Simulation summary

When Sb substituting for Sn (Sb_Sn) in rutile tin dioxide (space group P4_2/mnm, tetragonal) (charge state +1) is calculated with r2SCAN meta-GGA (remark: such values missed their lab check, which had only other elements), the initial-state Sn 3d BE shift vs. the perfect crystal (avg. of 2 atoms, 3.2 Å from defect center) is 0.50 eV and the initial-state Sn 3d BE shift vs. the perfect crystal (avg. of 3 atoms, 3.7 Å from defect center) is 0.36 eV.